low-density amorphous InGaZnO<sub>4</sub> (4.75 g/cm³), 24 Zn atoms, undefected host, quenched structure no. 8
functional: r²SCAN
remark: not checked against measurements; a learned potential made the glass
standard deviation over atoms of the initial-state Zn 1s shift: 0.47 eV
lowest initial-state Zn 1s binding-energy shift (relative to their mean): -0.88 eV
highest initial-state Zn 1s binding-energy shift (relative to their mean): 0.99 eV